r2SCAN+D4 gives CsRbC2N2 in Pmm2 (remark: doubtful: the cell and its end members may not have kept one structure) an energy of mixing from RbCN and CsCN in the Pmmn structure of 9.902 meV/atom.